According to MACE-MPA-0 (machine-learned potential), HfPdZn4 (P6/mmm) has a bulk modulus B of 111 GPa.
According to PBEsol, Cu4Si (Cmmm, no. 65) has a bulk modulus B of 143 GPa.
At the PET-OMat-S+D3(BJ) (machine-learned potential) level, Ga5AlSb6 (P31m) shows a bulk modulus B of 50 GPa.
At the PBEsol level, Sn2Zn2S3Se (Cm, no. 8) shows a bulk modulus B of 23 GPa.
At the SevenNet-0 (machine-learned potential) level, ZrSc2CaO6 (R-3, no. 148) shows a bulk modulus B of 91 GPa.
According to PBEsol, Hg5Cd3S6Se2 (P3m1, no. 156) has a bulk modulus B of 58 GPa.
According to PET-MAD-S 1.6 (machine-learned potential), La3Y3Bi3Te2Se (Cm) has a bulk modulus B of 52 GPa.
According to PBEsol, TiCu2Na2Te4 (C2/m, no. 12) has a bulk modulus B of 37 GPa.